[r2SCAN+rVV10] an NbOI2-type monolayer of NbOI2, at +2% strain along the halogen-bridged axis with the other axis held, uniform polarization reversal at fixed lattice, s is the path length over all atoms (remark: not checked against measurements): polar displacement of the metals along the metal-oxygen chain axis at s = 0.04 Å = 0.09 Å, polar displacement of the metals along the metal-oxygen chain axis at s = 0.08 Å = 0.08 Å, polar displacement of the metals along the metal-oxygen chain axis at s = 0.12 Å = 0.05 Å, polar displacement of the metals along the metal-oxygen chain axis at s = 0.16 Å = 0.02 Å, polar displacement of the metals along the metal-oxygen chain axis at s = 0.21 Å = 0.00 Å